DFT results

Compound & Space group & Functional & Remark & Formation enthalpy [eV/atom] \\
\hline
AgCdLa$_4$Mg$_6$ & Fmm2 & HSE06 & - & -0.19 \\
Br$_4$CaCs$_2$I$_2$Sr & I4/mmm & PBEsol & - & -2.02 \\
AuGaSn & F-43m & rev-vdW-DF2 & - & -0.16 \\
LaCu2Si3 & P6/mmm & LDA & - & -0.30 \\
LaRh2PtB & P4/mmm & PBEsol & - & -0.74 \\
AlRu$_3$Sc$_2$ & Cmmm & r2SCAN & - & -0.61 \\
PdInSn & Ima2 & PET-OMat-S (machine-learned potential) & - & -0.39 \\
CdCsP & P-6m2 & PET-OMat-S (machine-learned potential) & - & -0.32 \\
Ru$_3$W & P4/mmm & r2SCAN & - & 0.12 \\
FeC2N2SeS & Cm & r2SCAN & not the ground state; doubtful: it includes the strain energy of another functional's geometry & 0.14 \\
GaTi$_3$Zn$_2$ & P4/mmm & optB88-vdW & - & -0.30 \\
monoclinic In2SSeTe & Cc & WC & doubtful: it includes the strain energy of another functional's geometry & -0.40 \\
Hf3ZrPd8 & Immm & PBEsol & - & -0.79 \\
Cl$_4$MgNaRb & I4mm & optB88-vdW & doubtful: it includes the strain energy of another functional's geometry & -2.10 \\
BaAl2SiSn & P3m1 & r2SCAN+SOC & - & -0.32 \\
GaN$_2$Sc & P4/nmm & MS-PBEl & - & -0.89 \\
PPt$_3$Y & P4mm & HSE06 & - & -1.20 \\
Cd$_2$MgS$_3$ & P6$_3$mc & SCAN+rVV10 & doubtful: it includes the strain energy of another functional's geometry & -1.09 \\
AgAu$_2$Y & I4/mmm & LDA & doubtful: it includes the strain energy of another functional's geometry & -0.61 \\
InLiSe$_3$Zr & P2$_1$/m & PBEsol & - & -1.02 \\
HfO$_8$SiSn$_2$ & Cmmm & r2SCAN+rVV10 & - & -2.57 \\
AuCu$_7$ & Fm-3m & PBEsol & - & 0.00 \\
chalcopyrite BCuSe$_2$ & - & PBEsol & - & -0.13 \\
Ga$_5$LaPd & P4/mmm & HSE06 & doubtful: it includes the strain energy of another functional's geometry & -0.59 \\